Formula & Case & Functional & Remark & Result \\
\hline
pristine ruthenium (0001) surface & one impact of a neutral 5 eV Cl atom, normal incidence, impact parameters 0.77 Å to top-layer Ru and 1.30 Å to Ru at depth 2.0 Å, slab at 0 K, depth measured from the topmost host atom, positive inward & r2SCAN molecular dynamics & one trajectory, not a mean & depth z of the projectile 61 fs into the simulation -1.90 angstrom; depth z of the projectile 73.5 fs into the simulation -2.29 angstrom; depth z of the projectile 131.1 fs into the simulation -3.16 angstrom; depth z of the projectile 190.3 fs into the simulation -2.40 angstrom; depth z of the projectile 238.2 fs into the simulation -1.74 angstrom; depth z of the projectile 369 fs into the simulation -2.71 angstrom \\
β-Si$_3$N$_4$(0001), bare and reconstructed & one impact of a neutral 5 eV H atom, projectile launched perpendicular to the surface, aimed to miss nitrogen 0.8 Å deep by 1.78 Å and silicon 1.9 Å deep by 0.46 Å, 0 K substrate, depths taken from the highest host atom, negative above it & r2SCAN molecular dynamics & one trajectory, not a mean & depth z of the projectile 12.6 fs into the simulation 0.51 angstrom; depth z of the projectile 14.8 fs into the simulation 0.09 angstrom; depth z of the projectile 16.9 fs into the simulation -0.36 angstrom; depth z of the projectile 19 fs into the simulation -0.81 angstrom; depth z of the projectile 23.3 fs into the simulation -1.73 angstrom; depth z of the projectile 25.4 fs into the simulation -2.20 angstrom \\
Si(100)-(2×1) with Br-saturated dimers (1 Br on each dimer Si) & one impact of a neutral 25 eV F atom, normal-incidence trajectory, lateral offset 0.93 Å from Br (2.1 Å above top) and 0.70 Å from Si (at top), T = 0 K, depths from the top host atom (positive into the slab) & r2SCAN molecular dynamics & one trajectory, not a mean & depth z of the projectile 0.6 fs into the simulation -5.36 angstrom; depth z of the projectile 4.5 fs into the simulation -4.73 angstrom; depth z of the projectile 8.4 fs into the simulation -4.10 angstrom; depth z of the projectile 12.3 fs into the simulation -3.47 angstrom; depth z of the projectile 16.6 fs into the simulation -2.86 angstrom; depth z of the projectile 21.6 fs into the simulation -2.41 angstrom \\